Computed values

Formula; Functional; Remark; Electronic reaction energy [eV]; Reaction free energy with each gas at 1 bar (200 °C) [eV]; Reaction free energy with each gas at 1 bar (300 °C) [eV]; Reaction free energy with each gas at 1 bar (400 °C) [eV]
deposition of solid Mo from gaseous Mo(C₆H₆)₂ and CH₃OH by Mo(C₆H₆)₂ + 9 CH₃OH → Mo + 9 CO + 12 CH₄, with all other species gaseous; RPBE//rev-vdW-DF2; this method missed its lab check, putting depositions too far uphill; -2.95; -11.63; -13.18; -14.72